Calculated properties

| Crystal | Symmetry | Theory | Result |
|---|---|---|---|
| cubic MoRe2V | Fm-3m | DFT-r2SCAN | largest atomic moment 0.32 μB; magnetisation 0.06 T; size of the spin polarisation at Fermi level 22 %; lead of parallel spins over the best other order 5 meV per magnetic atom |
| tetragonal O4TiW | I41md | r2SCAN+U | largest atomic moment 0.92 μB; magnetisation 0.35 T; lead of parallel spins over the best other order 8 meV per magnetic atom |